α-cristobalite SiO2(101) surface with 4.9 single silanol groups/nm², reaction O-GeF3* + H2O → O-GeF2(OH)* + HF (co-reactant's ligand exchange; following O-H* + GeF4 → O-GeF3* + HF; the grafted Ge is bonded to one O of the surface), simulation box cross-sectional area: 1.63 nm2 by transition-state theory on HSE06-D3(BJ)//r²SCAN+rVV10 (remark: r2SCAN+rVV10 missed its lab check on barriers; a higher saddle may lie on the way; the products lie above the transition state) => lg(r/s⁻¹) per vacant site for reaction from the gas phase at 100 °C and 1 Torr 4.8, lg(r/s⁻¹) per vacant site for reaction from the gas phase at 200 °C and 1 Torr 3.8, lg(r/s⁻¹) per vacant site for reaction from the gas phase at 300 °C and 1 Torr 3.1, lg(r/s⁻¹) per vacant site for reaction from the gas phase at 400 °C and 1 Torr 2.7, log_10 k(100 °C) for barrier crossing by the adsorbed reactant (k in s⁻¹) 8.4, log_10 k(200 °C) for barrier crossing by the adsorbed reactant (k in s⁻¹) 9.1
amorphous Si2N2O surface with 1.7 NH2/nm², 3.4 OH/nm² and 3.4 NH/nm², etch step (*NH)2(*O)Si(OH) + H2O(g) → (*NH)2Si(OH)2 + *OH (H2O breaking the Si-O back bond), Si center, neighbors before reaction O (1.62 Å), O (1.66 Å), N (1.70 Å) and N (1.73 Å), scission of the 1.66 Å bond, 1.18 nm² cell by transition-state theory on rev-vdW-DF2//r²SCAN+rVV10 (remark: r2SCAN+rVV10 missed its lab check on barriers; a lower path may exist; its edge-sharing tetrahedra may be unusually reactive; one patch of a glass that a learned potential made; one site of one small amorphous model; the surface is metastable, as it has a lower form) => log10 of the rate of passage through the TS in s⁻¹ per free site from the gas-phase reactant at 1 Torr and 25 °C -21.8, log10 of the rate of passage through the TS in s⁻¹ per free site from the gas-phase reactant at 1 Torr and 250 °C -11.5, log10 of the rate of passage through the TS in s⁻¹ per free site from the gas-phase reactant at 1 Torr and 600 °C -5.8, log10 of the forward rate constant (s⁻¹) at 25 °C, starting from the adsorbed reactant -21.7, log10 of the forward rate constant (s⁻¹) at 250 °C, starting from the adsorbed reactant -6.9, log10 of the forward rate constant (s⁻¹) at 600 °C, starting from the adsorbed reactant 0.9
otherwise clean AlN(10-10), reaction H2(g) + C2H5* → H* + C2H6(g) (exchange with a surface group; the molecule's H atom bonds to the surface group's C atom, and the rest of the molecule stays on the surface) at a surface Al atom, a neighbouring N bears H, 1.23 nm² cell by transition-state theory on RPBE//r²SCAN+rVV10 (remark: not checked against measurements) => log rate (base 10, s⁻¹ per free site) with the gas at 1 Torr as the initial state, at 1100 °C 0.6, log rate (base 10, s⁻¹ per free site) with the gas at 1 Torr as the initial state, at 1350 °C 1.1, log rate (base 10, s⁻¹ per free site) with the gas at 1 Torr as the initial state, at 1600 °C 1.5
H/Si(110) surface, H-covered everywhere but the reaction site, reaction SiCl4(g) → SiCl3* + Cl* (dissociative adsorption) at two top atoms that face each other across a trough (bare Si and bare Si), slab model with a 1.25 nm² lateral cell by transition-state theory on HSE06-D3(BJ)//r²SCAN+rVV10 (remark: r2SCAN+rVV10 missed its lab check on barriers) => log rate (base 10, s⁻¹ per free site) with the gas at 1 Torr as the initial state, at 400 °C 0.5, log rate (base 10, s⁻¹ per free site) with the gas at 1 Torr as the initial state, at 600 °C 0.9, log rate (base 10, s⁻¹ per free site) with the gas at 1 Torr as the initial state, at 800 °C 1.2, log rate (base 10, s⁻¹ per free site) with the gas at 1 Torr as the initial state, at 1000 °C 1.4, base-10 logarithm of the rate constant (s⁻¹) at 400 °C, with the adsorbed state as the initial state 8.0, base-10 logarithm of the rate constant (s⁻¹) at 600 °C, with the adsorbed state as the initial state 9.0
hydroxylated α-Al2O3(0001) with 15.3 bridging OH per nm², reaction O-H* + Ge2H6 → O-GeH3* + GeH4 (first ligand exchange; GeH3 = germyl), simulation box cross-sectional area: 1.37 nm2 by transition-state theory on HSE06-D3(BJ)//r²SCAN+rVV10 (remark: r2SCAN+rVV10 missed its lab check on barriers) => lg(r/s⁻¹) per vacant site for reaction from the gas phase at 100 °C and 1 Torr -15.5, lg(r/s⁻¹) per vacant site for reaction from the gas phase at 200 °C and 1 Torr -12.0, lg(r/s⁻¹) per vacant site for reaction from the gas phase at 300 °C and 1 Torr -9.6, lg(r/s⁻¹) per vacant site for reaction from the gas phase at 400 °C and 1 Torr -7.9, log_10 k(100 °C) for barrier crossing by the adsorbed reactant (k in s⁻¹) -11.0, log_10 k(200 °C) for barrier crossing by the adsorbed reactant (k in s⁻¹) -6.1
4H-SiC(000-1), with one H on each top C atom, etch step (*Si)3CH + CH3(g) → (*Si)3C• + CH4(g) (CH3• taking H), 0.98 nm² cell by transition-state theory on r²SCAN+rVV10 (remark: this method missed its lab check on barriers; on the hexagonally stacked one of this polytype's two terraces; semilocal DFT tends to lower or remove radicals' barriers) => log10 of the rate of passage through the TS in s⁻¹ per free site from the gas-phase reactant at 1 Torr and 25 °C 1.1, log10 of the rate of passage through the TS in s⁻¹ per free site from the gas-phase reactant at 1 Torr and 250 °C 2.3, log10 of the rate of passage through the TS in s⁻¹ per free site from the gas-phase reactant at 1 Torr and 600 °C 3.1, log10 of the forward rate constant (s⁻¹) at 25 °C, starting from the adsorbed reactant 6.9
Ge(100)-(2×1), with one H on each dimer atom, reaction Ge-H* + SiH2Cl2 → Ge-Cl* + SiH3Cl (ligand's swap with surface hydrogen), 1.28 nm² cell by transition-state theory on r²SCAN+rVV10 (remark: not checked against measurements) => log rate (base 10, s⁻¹ per free site) with the gas at 1 Torr as the initial state, at 100 °C -13.4, log rate (base 10, s⁻¹ per free site) with the gas at 1 Torr as the initial state, at 200 °C -10.2, log rate (base 10, s⁻¹ per free site) with the gas at 1 Torr as the initial state, at 300 °C -8.1, log rate (base 10, s⁻¹ per free site) with the gas at 1 Torr as the initial state, at 400 °C -6.6, base-10 logarithm of the rate constant (s⁻¹) at 100 °C, with the adsorbed state as the initial state -5.6, base-10 logarithm of the rate constant (s⁻¹) at 200 °C, with the adsorbed state as the initial state -1.8
clean GaN(10-10), reaction N2H4(g) → NH2* + NH2* (dissociative adsorption; NH2 goes to the Ga atom and NH2 to the N atom) at two bonded surface atoms (bare Ga and bare N), 1.32 nm² cell by transition-state theory on r²SCAN+rVV10 (remark: this method missed its lab check on barriers; its electronic state is in doubt) => log rate (base 10, s⁻¹ per free site) with the gas at 1 Torr as the initial state, at 700 °C -0.6, log rate (base 10, s⁻¹ per free site) with the gas at 1 Torr as the initial state, at 900 °C 0.2, log rate (base 10, s⁻¹ per free site) with the gas at 1 Torr as the initial state, at 1100 °C 0.8, base-10 logarithm of the rate constant (s⁻¹) at 700 °C, with the adsorbed state as the initial state 0.8, base-10 logarithm of the rate constant (s⁻¹) at 900 °C, with the adsorbed state as the initial state 3.4, base-10 logarithm of the rate constant (s⁻¹) at 1100 °C, with the adsorbed state as the initial state 5.3
clean InP(110), reaction NH3 → NH2* + H* (dissociative adsorption), slab model with a 1.47 nm² lateral cell by transition-state theory on HSE06-D3(BJ)//r²SCAN+rVV10 (remark: r2SCAN+rVV10 missed its lab check on barriers) => log rate (base 10, s⁻¹ per free site) with the gas at 1 Torr as the initial state, at 300 °C -5.6, log rate (base 10, s⁻¹ per free site) with the gas at 1 Torr as the initial state, at 400 °C -4.4, base-10 logarithm of the rate constant (s⁻¹) at 100 °C, with the adsorbed state as the initial state -15.0, base-10 logarithm of the rate constant (s⁻¹) at 200 °C, with the adsorbed state as the initial state -9.2, base-10 logarithm of the rate constant (s⁻¹) at 300 °C, with the adsorbed state as the initial state -5.5, base-10 logarithm of the rate constant (s⁻¹) at 400 °C, with the adsorbed state as the initial state -2.8
AlOF in the amorphous phase, ligand transfer F* + SiBr4 → Br* + SiFBr3, which hands Br to a top Al atom (originally bonded to 4 F and 2 O), periodic surface cell, 1.39 nm² in area by transition-state theory on ωB97M-V//r²SCAN+rVV10 (remark: r2SCAN+rVV10 missed its lab check on barriers; a lower path may exist; one site of one small amorphous model; the barrier may be largely the molecule's release from another site; the starting site has a lower form) => lg(r/s⁻¹) per free surface site at 150 °C, starting from the gas at a pressure of 1 Torr -8.7, lg(r/s⁻¹) per free surface site at 250 °C, starting from the gas at a pressure of 1 Torr -7.0, lg(r/s⁻¹) per free surface site at 350 °C, starting from the gas at a pressure of 1 Torr -5.9, base-10 logarithm of the forward rate constant in s⁻¹ at 150 °C, with the adsorbed state as the initial state -4.0, base-10 logarithm of the forward rate constant in s⁻¹ at 250 °C, with the adsorbed state as the initial state -1.0, base-10 logarithm of the forward rate constant in s⁻¹ at 350 °C, with the adsorbed state as the initial state 1.1
amorphous HfO2 film surface carrying 6.7 fluorine atoms per nm², ligand transfer F* + SiCl3(CH3) → Cl* + SiFCl2(CH3), which hands Cl to a top Hf atom (originally bonded to 5 F and 1 O), periodic surface cell, 1.19 nm² in area by transition-state theory on HSE06-D3(BJ)//r²SCAN+rVV10 (remark: r2SCAN+rVV10 missed its lab check on barriers; one patch of a glass that a learned potential made; the barrier may be largely the molecule's release from another site; the surface is metastable, as it has a lower form) => lg(r/s⁻¹) per free surface site at 150 °C, starting from the gas at a pressure of 1 Torr -1.7, lg(r/s⁻¹) per free surface site at 250 °C, starting from the gas at a pressure of 1 Torr -1.4, lg(r/s⁻¹) per free surface site at 350 °C, starting from the gas at a pressure of 1 Torr -1.1, base-10 logarithm of the forward rate constant in s⁻¹ at 150 °C, with the adsorbed state as the initial state 1.0, base-10 logarithm of the forward rate constant in s⁻¹ at 250 °C, with the adsorbed state as the initial state 3.1, base-10 logarithm of the forward rate constant in s⁻¹ at 350 °C, with the adsorbed state as the initial state 4.5
clean GaAs(111)A-(2×2) surface, reaction H2O(g) → OH* + H* (dissociative adsorption; OH goes to the Ga atom and H to the As atom) at two bonded surface atoms (bare Ga and bare As), slab model with a 1.66 nm² lateral cell by transition-state theory on rev-vdW-DF2//r²SCAN+rVV10 (remark: r2SCAN+rVV10 missed its lab check on barriers) => log rate (base 10, s⁻¹ per free site) with the gas at 1 Torr as the initial state, at 400 °C -3.3, log rate (base 10, s⁻¹ per free site) with the gas at 1 Torr as the initial state, at 550 °C -2.1, log rate (base 10, s⁻¹ per free site) with the gas at 1 Torr as the initial state, at 700 °C -1.3, base-10 logarithm of the rate constant (s⁻¹) at 400 °C, with the adsorbed state as the initial state 4.0, base-10 logarithm of the rate constant (s⁻¹) at 550 °C, with the adsorbed state as the initial state 5.5, base-10 logarithm of the rate constant (s⁻¹) at 700 °C, with the adsorbed state as the initial state 6.5
Si0.5Ge0.5(100) with Si–OH and Ge–H on every dimer, alternating between the two sides of the row, etch step (*Ge)2(*GeH)Si(OH) + HF(g) → (*Ge)2SiF(OH) + *GeH2 (HF breaking the Si-Ge dimer bond), fourfold-coordinated Si, initially 1.66 Å from O and 2.39/2.39/2.46 Å from its Ge neighbors, 2.46 Å bond dissociates, 1.22 nm² simulation cell by transition-state theory on rev-vdW-DF2//r²SCAN+rVV10 (remark: r2SCAN+rVV10 missed its lab check on barriers; one random arrangement of the alloy) => log10 of the rate of passage through the TS in s⁻¹ per free site from the gas-phase reactant at 1 Torr and 25 °C -11.3, log10 of the rate of passage through the TS in s⁻¹ per free site from the gas-phase reactant at 1 Torr and 250 °C -5.2, log10 of the rate of passage through the TS in s⁻¹ per free site from the gas-phase reactant at 1 Torr and 600 °C -1.9, log10 of the forward rate constant (s⁻¹) at 25 °C, starting from the adsorbed reactant -10.5, log10 of the forward rate constant (s⁻¹) at 250 °C, starting from the adsorbed reactant -0.3, log10 of the forward rate constant (s⁻¹) at 600 °C, starting from the adsorbed reactant 5.2
F/NH-terminated β-Si3N4(0001) (6.0 F/nm², 6.0 NH/nm²), etch step (*N)SiF3 + CH3F(g) → *N(CH3) + SiF4(g) (CH3F breaking the last Si-N back bond; once the site has reacted with 2 HF), simulation box with 1.50 nm² in-plane area by transition-state theory on HSE06-D3(BJ)//r²SCAN+rVV10 with a CCSD(T) cluster correction (remark: r2SCAN+rVV10 missed its lab check on barriers) => log10 of the rate of passage through the TS in s⁻¹ per free site from the gas-phase reactant at 1 Torr and 25 °C -51.4, log10 of the rate of passage through the TS in s⁻¹ per free site from the gas-phase reactant at 1 Torr and 250 °C -28.8, log10 of the rate of passage through the TS in s⁻¹ per free site from the gas-phase reactant at 1 Torr and 600 °C -16.5, log10 of the forward rate constant (s⁻¹) at 25 °C, starting from the adsorbed reactant -46.6, log10 of the forward rate constant (s⁻¹) at 250 °C, starting from the adsorbed reactant -21.9, log10 of the forward rate constant (s⁻¹) at 600 °C, starting from the adsorbed reactant -8.7
Ge(001)-(2×1)-H surface, reaction SiH2Cl2(g) + H* → SiHCl2* + H2(g) (exchange with a surface group; the two bonds swap partners) at a surface Sn atom next to Ge, slab model with a 2.56 nm² lateral cell by transition-state theory on HSE06-D3(BJ)//r²SCAN+rVV10 (remark: not checked against measurements; a lower path may exist) => log rate (base 10, s⁻¹ per free site) with the gas at 1 Torr as the initial state, at 300 °C -13.5, log rate (base 10, s⁻¹ per free site) with the gas at 1 Torr as the initial state, at 400 °C -11.2, log rate (base 10, s⁻¹ per free site) with the gas at 1 Torr as the initial state, at 500 °C -9.5, base-10 logarithm of the rate constant (s⁻¹) at 300 °C, with the adsorbed state as the initial state -5.7, base-10 logarithm of the rate constant (s⁻¹) at 400 °C, with the adsorbed state as the initial state -3.0, base-10 logarithm of the rate constant (s⁻¹) at 500 °C, with the adsorbed state as the initial state -1.0
diamond(100)-(2×1), with one H on each dimer atom, etch step (*C)CH3 + H(g) → *C• + CH4(g) (H• breaking the last C-C back bond; once the site has reacted with 2 H2), 1.01 nm² cell by transition-state theory on r²SCAN+rVV10 (remark: this method missed its lab check on barriers; semilocal DFT tends to lower or remove radicals' barriers) => lg(r/s⁻¹) per free surface site at 25 °C, starting from the gas at a pressure of 1 Torr 0.1, lg(r/s⁻¹) per free surface site at 250 °C, starting from the gas at a pressure of 1 Torr 2.5, lg(r/s⁻¹) per free surface site at 600 °C, starting from the gas at a pressure of 1 Torr 3.8
bare tetragonal SrTiO3(001), SrO-ended, etch step CH3F(g) → CH3 (on 1 O) + F (on 2 Sr), with the surface's Ti-O parted (CH3F breaking its C-F bond), 1.21 nm² cell by transition-state theory on r²SCAN+rVV10 (remark: not checked against measurements) => lg(r/s⁻¹) per free surface site at 25 °C, starting from the gas at a pressure of 1 Torr -21.9, lg(r/s⁻¹) per free surface site at 250 °C, starting from the gas at a pressure of 1 Torr -11.5, lg(r/s⁻¹) per free surface site at 600 °C, starting from the gas at a pressure of 1 Torr -5.7, base-10 logarithm of the forward rate constant in s⁻¹ at 25 °C, with the adsorbed state as the initial state -18.5, base-10 logarithm of the forward rate constant in s⁻¹ at 250 °C, with the adsorbed state as the initial state -5.4, base-10 logarithm of the forward rate constant in s⁻¹ at 600 °C, with the adsorbed state as the initial state 1.7
bare monoclinic WO3(001), reaction TiCl4 → TiCl3* + Cl* (dissociative adsorption), 1.08 nm² cell by transition-state theory on ωB97M-V//r²SCAN+rVV10 (remark: r2SCAN+rVV10 missed its lab check on barriers) => log rate (base 10, s⁻¹ per free site) with the gas at 1 Torr as the initial state, at 400 °C 4.0, base-10 logarithm of the rate constant (s⁻¹) at 100 °C, with the adsorbed state as the initial state 6.2, base-10 logarithm of the rate constant (s⁻¹) at 200 °C, with the adsorbed state as the initial state 7.5, base-10 logarithm of the rate constant (s⁻¹) at 300 °C, with the adsorbed state as the initial state 8.4, base-10 logarithm of the rate constant (s⁻¹) at 400 °C, with the adsorbed state as the initial state 9.0
clean m-ZrO2 (001) surface, etch step CF4(g) → CF3 (on 1 O and 1 Zr) + F (on 2 Zr) (CF4 breaking its C-F bond), simulation box with 1.07 nm² in-plane area by transition-state theory on HSE06-D3(BJ)//r²SCAN+rVV10 (remark: not checked against measurements; the surface is metastable, as it has a lower form) => log10 of the rate of passage through the TS in s⁻¹ per free site from the gas-phase reactant at 1 Torr and 25 °C -26.4, log10 of the rate of passage through the TS in s⁻¹ per free site from the gas-phase reactant at 1 Torr and 250 °C -14.2, log10 of the rate of passage through the TS in s⁻¹ per free site from the gas-phase reactant at 1 Torr and 600 °C -7.5, log10 of the forward rate constant (s⁻¹) at 25 °C, starting from the adsorbed reactant -19.4, log10 of the forward rate constant (s⁻¹) at 250 °C, starting from the adsorbed reactant -5.9, log10 of the forward rate constant (s⁻¹) at 600 °C, starting from the adsorbed reactant 1.4